DFT results

Within CHGNet 0.3.0 (machine-learned potential), the (110) surface of Cu (space group Fm-3m) (7.6 Å film) is found to have a surface formation energy of 1.1 J m-2. Experimentally, Cu (Fm-3m) has a mean surface energy of 1.72 J/m² (polycrystal).
Within optB88-vdW, the (010) Si$_2$WZr surface (space group Pmc2$_1$, orthorhombic) (film 10.0 angstroms in thickness) (remark: doubtful: it includes the strain energy of another functional's geometry) is found to have a surface formation energy of 1.9 J m-2.
Within MACE-MPA-0 (machine-learned potential), the (100) TiAl3-type Ga$_3$Nb surface (film 7.5 angstroms in thickness) is found to have a surface formation energy of 1.5 J m-2.
the (001) B27 titanium monosilicide surface (film 10.0 angstroms in thickness) was studied in WC (remark: doubtful: it includes the strain energy of another functional's geometry), where its surface formation energy equals 2.6 J m-2.
Within PW91, the (100) AlN$_6$Sc$_5$ surface (space group C2/m, monoclinic) (film 6.7 angstroms in thickness) (remark: doubtful: it includes the strain energy of another functional's geometry) is found to have a surface formation energy of 1.1 J m-2.
The (0001) surface of β-Ge3N4 (space group P63/m) (6.2 Å film) was studied in PBE+D3(BJ) (remark: doubtful: it includes the strain energy of another functional's geometry), where its surface formation energy equals 2.1 J m-2.
the (11$\bar{2}$0) Al$_2$InP$_3$ surface (space group P3m1, trigonal) (film 5.9 angstroms in thickness) was studied in PET-OMat-S (machine-learned potential), where its surface formation energy equals 0.8 J m-2.
The (010) surface of PtPdGeSi (space group P21/m) (5.4 Å film) was studied in PBE (remark: doubtful: it includes the strain energy of another functional's geometry), where its surface formation energy equals 1.2 J m-2.
Within PBE, the (010) disilicon carbide surface (space group C222$_1$, orthorhombic) (film 7.3 angstroms in thickness) (remark: doubtful: the cells may differ in a second way, such as a distortion that only some of them made, so their differences needn't come from the stated change) is found to have a surface formation energy of 1.4 J m-2.
the (10$\bar{1}$0) AlInO$_3$ surface (space group P6$_3$/mmc, hexagonal) (film 5.6 angstroms in thickness) was studied in PBE+D3 (remark: doubtful: it includes the strain energy of another functional's geometry), where its surface formation energy equals 1.1 J m-2.
Within r2SCAN, the (100) surface of Ga4AlPAs4 (space group Imm2) (4.0 Å film) is found to have a surface formation energy of 0.6 J m-2.
The (001) surface of ZrGe (space group Fm-3m) (10.8 Å film) was studied in PET-OMat-S (machine-learned potential), where its surface formation energy equals 0.9 J m-2.
The (001) surface of PtSn4 (space group Ccce) (6.5 Å film) was studied in PBE, where its surface formation energy equals 0.6 J m-2.
Within PBEsol, the (100) D022 Pd$_3$V surface (space group I4/mmm, tetragonal) (film 3.8 angstroms in thickness) is found to have a surface formation energy of 2.1 J m-2.
the (010) monoclinic zirconium dioxide surface (film 10.4 angstroms in thickness) was studied in PBEsol, where its surface formation energy equals 2.5 J m-2. In experiments on ZrO2 (monoclinic, P21/c), the mean surface energy is 1.9 J/m² (surface enthalpy, derived from experimental data).
Within r2SCAN, the (11-20) surface of SnGe4C (space group P3m1) (5.8 Å film) (remark: doubtful: it includes the strain energy of another functional's geometry) is found to have a surface formation energy of 0.3 J m-2.
the (100) BaGeMn surface (space group P4/nmm, tetragonal) (film 5.9 angstroms in thickness) was studied in LDA (remark: doubtful: this method may have relaxed the cell to another structure than the given one), where its surface formation energy equals 0.8 J m-2.
Within PET-OMAD-S (machine-learned potential), the (001) B20 rhodium germanide surface (space group P2$_1$3, cubic) (film 4.8 angstroms in thickness) is found to have a surface formation energy of 1.2 J m-2.
the (001) palladium surface (space group Fd$\bar{3}$m, cubic) (film 6.6 angstroms in thickness) was studied in PBEsol, where its surface formation energy equals 1.8 J m-2. Measurements on Pd (fcc, Fm-3m) find a mean surface energy of 2.1 J/m².
the (010) GeO$_4$Sn surface (space group Cmmm, orthorhombic) (film 9.8 angstroms in thickness) was studied in SevenNet-l3i5 (machine-learned potential), where its surface formation energy equals 1.0 J m-2.
the (10$\bar{1}$0) gallium selenide surface (space group P6$_3$/mmc, hexagonal) (film 6.5 angstroms in thickness) was studied in PET-MAD-S 1.6 (machine-learned potential), where its surface formation energy equals 0.3 J m-2.
Within r2SCAN, the (100) HfNiSi$_2$ surface (space group Pmn2$_1$, orthorhombic) (film 3.8 angstroms in thickness) (remark: doubtful: it includes the strain energy of another functional's geometry) is found to have a surface formation energy of 1.6 J m-2.
the (010) zirconium disulfide surface (space group P2$_1$/c, monoclinic) (film 9.5 angstroms in thickness) was studied in MACE-MPA-0 (machine-learned potential), where its surface formation energy equals 0.8 J m-2.
Within PBEsol, the (111) NaTh$_3$ surface (space group Pm$\bar{3}$m, cubic) (film 11.4 angstroms in thickness) is found to have a surface formation energy of 0.9 J m-2.
the (100) CoCu surface (space group C2/m, monoclinic) (film 14.4 angstroms in thickness) was studied in PBE, where its surface formation energy equals 1.6 J m-2.
the (001) yttrium tantalate surface (space group P2$_1$, monoclinic) (film 5.4 angstroms in thickness) was studied in MACE-MPA-0+D3(BJ) (machine-learned potential), where its surface formation energy equals 2.2 J m-2.
the (11$\bar{2}$0) MoN$_2$Zr surface (space group P$\bar{6}$m2, hexagonal) (film 4.5 angstroms in thickness) was studied in PET-OMAD-S (machine-learned potential), where its surface formation energy equals 1.8 J m-2.
Within PBE, the (101) Co$_2$Ge$_2$La surface (space group I4/mmm, tetragonal) (film 3.8 angstroms in thickness) is found to have a surface formation energy of 1.3 J m-2.
The (10-10) surface of K2Pb2Si2O7 (space group P-3) (5.0 Å film) was studied in PBEsol (remark: doubtful: it includes the strain energy of another functional's geometry), where its surface formation energy equals 0.5 J m-2.
Within r2SCAN, the (101) ditungsten boride surface (space group I4/mcm, tetragonal) (film 5.4 angstroms in thickness) is found to have a surface formation energy of 3.5 J m-2.
the (100) CoGePtSi surface (space group P2$_1$, monoclinic) (film 4.8 angstroms in thickness) was studied in MS2 (remark: doubtful: it includes the strain energy of another functional's geometry), where its surface formation energy equals 1.0 J m-2.
Within SevenNet-0 (machine-learned potential), the (100) surface of gamma-P3N5 (space group Imm2) (5.2 Å film) is found to have a surface formation energy of 1.5 J m-2.